GFN1-xTB (tight binding) gives wurtzite BeSe in P63mc (+1.5% biaxial strain in the (0001) plane) a strain energy of 5.278 meV atom⁻¹ and a mean in-plane stress σ∥ (positive = tensile) of 3.224 GPa.
PBE gives monoclinic ordered Ta0.5Nb2.5Mo3Al2 in C2 (remark: doubtful) a density of electronic states g(E) within roughly 0.4 eV on either side of the Fermi level of 0.857 states/eV per atom.